DFT results

- Mo2AsP in Pmc21: r²SCAN+SOC energy of formation -0.4 eV per atom
- rhombohedral AcKSeTe in R3m: PET-OMat-S (machine-learned potential) energy of formation -1.7 eV per atom
- cubic copper hafnium nitride (CuHf3N4) in Pm-3m: DFT (PBEsol) energy of formation -1.4 eV per atom
- rhombohedral Al7AsN2P4 in R3m: MACE-MPA-0 (machine-learned potential) energy of formation -0.6 eV per atom
- tetragonal zirconium titanium germanide (ZrTiGe) in I4/mmm: r²SCAN+rVV10 (remark: doubtful: it includes the strain energy of another functional's geometry) energy of formation -0.8 eV per atom
- LaAlIn2O6 in R-3: optPBE-vdW energy of formation -2.5 eV per atom
- cubic intermetallic WPt3 in Pm-3m: hybrid DFT (HSE06) energy of formation 0.0 eV per atom
- cubic intermetallic V3W5 in Im-3m: hybrid DFT (HSE06) (remark: doubtful: it includes the strain energy of another functional's geometry) energy of formation -0.1 eV per atom
- K2RuZnC6N6 in Fm-3m: rSCAN (remark: doubtful: it includes the strain energy of another functional's geometry) energy of formation -0.2 eV per atom
- ZrMnCoGe in F-43m: GAM energy of formation -0.2 eV per atom
- cubic intermetallic NbCo2Cu in Fm-3m: RPA@PBEsol (remark: doubtful: it includes the strain energy of another functional's geometry) energy of formation 0.0 eV per atom
- triclinic LuO5SSbZn2 in P1: MACE-MPA-0+D3(BJ) (machine-learned potential) energy of formation -2.0 eV per atom
- monoclinic Ge2Nb2O7 in C2/m: LAK (remark: doubtful: it includes the strain energy of another functional's geometry) energy of formation -2.3 eV per atom
- orthorhombic potassium vanadium telluride (KVTe3) in C222_1: vdW-DF-cx (remark: doubtful: it includes the strain energy of another functional's geometry) energy of formation -0.5 eV per atom
- tetragonal intermetallic V4WCr in P4/mmm: hybrid DFT (HSE06) energy of formation 0.1 eV per atom
- tetragonal intermetallic MgYZn2Al in I-4m2: PET-OMat-S (machine-learned potential) energy of formation -0.3 eV per atom
- In2GeS in I-42d: DFT (PBEsol) energy of formation -0.2 eV per atom
- tetragonal intermetallic WRu2Co in P4/mmm: TM energy of formation 0.0 eV per atom
- thenardite-type Ag2O4S: DFT (PBEsol) energy of formation -0.9 eV per atom [expt.: formation enthalpy -715 kJ/mol (orthorhombic, 298 K)]
- VNiPt2 in P4/mmm: PET-OMat-S (machine-learned potential) energy of formation -0.4 eV per atom
- tetragonal intermetallic Ta5V in P4/mmm: SevenNet-l3i5 (machine-learned potential) energy of formation 0.0 eV per atom
- rhombohedral zinc lead telluride (ZnPb3Te4) in R3m: DFT (r2SCAN) energy of formation -0.4 eV per atom
- rhombohedral titanium carbide (Ti3C) in R-3c: DFT (PBEsol) energy of formation -0.5 eV per atom
- monoclinic H4K4SSe2Te in Cm: DFT (r2SCAN) energy of formation -0.8 eV per atom
- tetragonal beryllium magnesium selenide (BeMg4Se5) in I-4: MACE-MPA-0 (machine-learned potential) energy of formation -1.1 eV per atom
- rhombohedral palladium tin sulfide (Pd3Sn2S2) in R-3m: DFT (r2SCAN) energy of formation -0.5 eV per atom
- monoclinic barium indium oxide (Ba2In2O5) in P2_1/c: MACE-MPA-0+D3(BJ) (machine-learned potential) energy of formation -2.1 eV per atom
- rhombohedral strontium aluminum titanium oxide (SrAl2TiO6) in R-3: vdW-DF-C09 (remark: doubtful: it includes the strain energy of another functional's geometry) energy of formation -3.4 eV per atom
- orthorhombic scandium hafnium nitride (Sc2HfN3) in Immm: r²SCAN+rVV10 energy of formation -2.3 eV per atom
- monoclinic intermetallic AuCuZn4 in C2/m: PET-OMat-S (machine-learned potential) energy of formation -0.1 eV per atom
- rhombohedral palladium telluride (Pd3Te2) in R32: MS-B86bl energy of formation -0.5 eV per atom
- tetragonal tantalum vanadium palladium silicide (TaVPd2Si4) in P4/mmm: hybrid DFT (HSE06) energy of formation -0.4 eV per atom